Ba₂SrWO₆ [R3̄, no. 148] was studied in HSE06+BSE, where its binding energy of the lowest direct exciton equals 1.217 eV, its energy of the lowest bright exciton equals 3.748 eV and its refractive index at 589 nm with excitons equals 2.137.
Rb₂LiBi [Cmcm, no. 63] was studied in GGA-PBEsol, where its formation energy equals -0.42 eV/atom.
Within r2SCAN+D3(BJ), NaHClBr [Cm, no. 8] (biaxially strained by +1.5% in the (100) plane) is found to have a volume of 22.4 Å³/atom.
LuAlCl6 [C2] was studied in r2SCAN+D3(BJ)-ATM+SOC, where its volume equals 25.5 Å³/atom.